First-principles data

CoMo8 [I4/mmm, tetragonal] by PET-OMat-S (machine-learned potential) -> average volume per atom 15.3 A^3/atom
Rh2V5Ta [P-4m2, tetragonal], +2% biaxial strain in the (001) plane, other dimensions held by DFT (r2SCAN) -> E_strain 18.52 meV/atom, average in-plane stress (σxx + σyy)/2 (tensile > 0) 10.31 GPa
Pt3HgIn2 [P4/mmm], +4.5% biaxial strain in the (001) plane by DFT (r2SCAN) (remark: doubtful) -> E_strain 5.044 meV/atom
In2FeYb [Cmcm, orthorhombic] by MACE-MPA-0 (machine-learned potential) (remark: without LO-TO splitting) -> ω_max(Γ) 162 cm^-1
ordered MgSn0.5Ge0.5P2 [I-4, tetragonal] by HSE03 -> average volume per atom 23.5 A^3/atom
Ag5Cu3 [P2/m], -0.8% biaxial strain in the (001) plane by DFT (LDA) -> density of states within about 0.2 eV of the Fermi energy 0.299 states/eV per atom
GeSi5 [P2/c] by optB88-vdW -> computed lowest direct band-gap energy E_dir 0.735 eV
C4O6 [P21/c] by HSE06+D3(BJ) -> computed lowest direct band-gap energy E_dir 4.909 eV